Calculated properties

vdW-DF-cx run on Ge6SSe4Te in Cm (remark: doubtful: the gap is so narrow that the bands may be inverted) finished: directionally averaged hole effective mass (harmonic mean) = 0.194 m0
DFT-r2SCAN run on SrCa2WN4 in Pmn21 (remark: doubtful) finished: directionally averaged hole effective mass (harmonic mean) = 1.802 m0
DFT-r2SCAN run on PbTl2Se2O8 in R-3m (remark: doubtful: two programs disagree under PBEsol) finished: directionally averaged hole effective mass (harmonic mean) = 2.482 m0
DFT-HSE06 run on ilmenite-type ZnSiO3 in R-3, uniaxial [0001] strain of +2.4% (remark: doubtful) finished: directionally averaged hole effective mass (harmonic mean) = 1.908 m0
DFT (LDA) run on Cs4Ca2Cl4IBr3 in Amm2, -0.5% uniaxial strain along [010] (remark: doubtful) finished: directionally averaged hole effective mass (harmonic mean) = 1.711 m0
DFT-r2SCAN run on Li7TaO6 in R3, [11-20]–[1-100] shear strain: +1.5% finished: directionally averaged hole effective mass (harmonic mean) = 1.210 m0, ΔE vs. the undeformed cell = 0.389 meV per atom, τ = 0.943 GPa
WC run on KCuSe in P4/nmm (remark: doubtful) finished: directionally averaged hole effective mass (harmonic mean) = 0.308 m0
DFT-r2SCAN run on In2Al2AsSb3 in Fmm2 finished: directionally averaged hole effective mass (harmonic mean) = 0.132 m0
DFT-PBEsol run on ZrTiPd2Si2 in R3m, biaxially strained by +2.4% in the (11-20) plane finished: directionally averaged hole effective mass (harmonic mean) = 0.721 m0, median optical excitation energy = 2.497 eV, ΔE vs. the undeformed cell = 15.20 meV per atom, half-trace of the in-plane stress tensor (compression negative) = 5.700 GPa
DFT-r2SCAN run on BaP2HfO6 in R-3 finished: directionally averaged hole effective mass (harmonic mean) = 0.823 m0, VRH shear modulus G = 40.91 GPa, Hill-averaged Young's modulus = 102.1 GPa, elastic stiffness coefficient c11 = 138.0 GPa, elastic stiffness coefficient c12 = 21.16 GPa
mBJ run on Cd3Zn3S2Se4 in P3m1 finished: directionally averaged hole effective mass (harmonic mean) = 0.607 m0
rev-vdW-DF2 run on P4Se2S3 in C2/c (remark: doubtful) finished: directionally averaged hole effective mass (harmonic mean) = 0.684 m0
DFT-HSE06 run on Na2AgTlF6 in R3 (remark: doubtful) finished: directionally averaged hole effective mass (harmonic mean) = 5.461 m0
r2SCAN+D3(BJ) run on Bi2Te3 in P-3m1, +2% biaxial strain in the (0001) plane, other dimensions held finished: directionally averaged hole effective mass (harmonic mean) = 0.443 m0, ΔE vs. the undeformed cell = 6.773 meV per atom, half-trace of the in-plane stress tensor (compression negative) = 1.494 GPa; vs experiment: unstrained Bi2Te3 (R-3m): hole mass = 0.21 m_e (300 K)
TASK run on BaLuTe2F in P4/mmm finished: directionally averaged hole effective mass (harmonic mean) = 0.443 m0
mBEEF run on Ba2PbTe3 in P-3m1 (remark: doubtful) finished: directionally averaged hole effective mass (harmonic mean) = 0.640 m0
r2SCAN-L run on GaAl4B3N8 in P3m1 finished: directionally averaged hole effective mass (harmonic mean) = 0.550 m0
r2SCAN+SOC run on CdS in R3m, under an applied pressure of 3 GPa finished: directionally averaged hole effective mass (harmonic mean) = 0.415 m0; vs experiment: CdS (phase not stated) at ambient pressure: hole mass = 0.8 m_e (weighted average)
DFT-r2SCAN run on GaB3NPAs2 in Cm finished: directionally averaged hole effective mass (harmonic mean) = 0.283 m0, median optical excitation energy = 5.556 eV
DFT-PBEsol run on Cs2SnCl2At2 in I4/mmm, under an applied pressure of 1 GPa finished: directionally averaged hole effective mass (harmonic mean) = 0.212 m0
MVS run on SrO2 in I4/mmm (remark: doubtful) finished: directionally averaged hole effective mass (harmonic mean) = 2.416 m0
LAK run on RbKTiCl6 in I-4, on the lattice of RbKZrCl6 (remark: doubtful) finished: directionally averaged hole effective mass (harmonic mean) = 2.742 m0
DFT-r2SCAN run on Na3AsS4 in I-43m finished: directionally averaged hole effective mass (harmonic mean) = 0.995 m0
WC run on La2STeH2 in P-3m1 finished: directionally averaged hole effective mass (harmonic mean) = 0.660 m0